With r2SCAN meta-GGA, we obtain for Al on Hf's site in a stack of monoclinic HfO2(010) between TiN(001) electrodes with 3.7 more O per nm² (8.4 Å from the electrode's outer plane at interface 1, in the monoclinic HfO2, at a site bonded to 7 O, 9.4×10¹³ per cm²) (remark: one site in one model) a charge state at the electrode Fermi level of -1 e, a number of electrons donated to the metal gate by the defect, Bader partitioning of -0.46, a Bader charge of the Al atom of 2.60 e and a d_min of the Al atom (bond to O) of 1.860 Å.